Simulation summary

NaLiHg2I6 [Cm] / PBE0-1/3 (remark: doubtful: it includes the strain energy of another functional's geometry) / mixing energy relative to NaHgI3 and LiHgI3 in the C2/m structure: 2.848 meV per atom